Simulation summary

At the SevenNet-l3i5+D3(BJ) (machine-learned potential) level, a neutral F interstitial in SnSSe (P3m1) (24-atom cell, from the pure elements) shows a defect formation enthalpy ΔH$_{f}$ of -1.95 eV.
According to PET-OMat-S (machine-learned potential), a (311)-oriented surface of L12 LiAl$_{3}$ (12.1 Å film) has a surface formation energy of 0.89 J/m².
At the HSE06 hybrid DFT level, a (110)-oriented surface of GeS$_{2}$-II (7.9 Å film) shows a calculated E$_{g}$ of 3.00 eV. In the lab, bulk GeS2 (amorphous) shows an optical gap of 3.07 eV (298 K, Tauc gap).
According to DFT (PBEsol), a (110)-oriented surface of NaCl-type ScS (3.6 Å film) has a surface formation energy of 1.15 J/m².
According to DFT (PBE), Pd1 Si2 Ti1 (Pmc2$_{1}$) has a N(E) within ~0.2 eV of E$_{F}$ of 0.444 states/eV per atom.
According to DFT (PBEsol), a (110)-oriented surface of As1 In2 P1 (I-42d) (12.9 Å film) has an ionization energy of 4.96 eV.
At the r2SCAN meta-GGA level, a (110)-oriented surface of Heusler NbRu$_{2}$Al (4.3 Å film) shows an average nearest-neighbor distance ⟨d$_{NN}$⟩ of 2.527 Å, a vertical distance between the film's topmost and bottommost nuclei of 2.245 Å and a minimum atomic pair distance r$_{min}$ of 2.492 Å.
According to DFT (PBEsol), a (001) film of Ag1 Cl1 (about 11 Å thick, with Au for the outermost Ag) has a N(E) within ~0.2 eV of E$_{F}$ of 0.139 states/eV per atom.
At the DFT (PBE) level, a substitutional carbon impurity at the nitrogen site (next to 3 Al and 1 In) in Al1 In1 N2 (R3m) (12.5% C) (remark: doubtful) shows a net magnetic moment of the simulation cell (spin only) of 0.305 μB and a largest single-site spin moment (m$_{max}$) of 0.077 μB.
At the r²SCAN+rVV10 level, the (11-20) surface of ThAl2 (P6/mmm) (4.4 Å film) shows a vacuum work function of 4.08 eV.
According to DFT-LDA, a (100)-oriented surface of As2 Ca1 Ni2 (I4/mmm) (6.2 Å film) has a N(E) within ~0.2 eV of E$_{F}$ of 0.515 states/eV per atom.
According to PBE+U, a sheet of Br2 Cd1 Cl2 Mn1 (remark: doubtful) has an electron band mass of 0.52 mₑ.